Crystal, Space group, Method, Remark, Enthalpy of formation [eV atom⁻¹]
Ag2 Ca1 Mg5, Immm, DFT-PBEsol, -, -0.15
Ag1 Cu3 Si4 Zr2, C222, optPBE-vdW, -, -0.30
ZrWSi, Pnma, r2SCAN-L, doubtful: it includes the strain energy of another functional's geometry, -0.61
Ge4 Mo1 Ta1 Ti4 Zr2, I4mm, optB88-vdW, doubtful: it includes the strain energy of another functional's geometry, -0.50
Bi4 S2 Se1 Te3, Cm, rev-vdW-DF2, -, -0.35
Hf3 Se6 Sn1 Te2, Cm, rev-vdW-DF2, doubtful: it includes the strain energy of another functional's geometry, -0.99
Pt4 S5 Se1 Te2, P1, MACE-MPA-0 (machine-learned potential), doubtful: it includes the strain energy of another functional's geometry, -0.32
Fe1 Mn1 Ni9 Pt1, Amm2, DFT (r2SCAN), -, -0.13